Calculated properties

| crystal | symmetry | theory | 5p-projected electron count per Ba site in the occupied bands | normalized first moment of the occupied Ba 5p projected density of states about EF [eV] | 5d-projected electron count per Au site in the occupied bands | normalized first moment of the occupied Au 5d projected density of states about EF [eV] | 5s-projected electron count per Te site in the occupied bands | normalized first moment of the occupied Te 5s projected density of states about EF [eV] |
|---|---|---|---|---|---|---|---|---|
| BaCaAuTe3 | Cmcm | r2SCAN+rVV10 | 6.0 | -13.06 | 9.7 | -3.94 | 1.9 | -10.47 |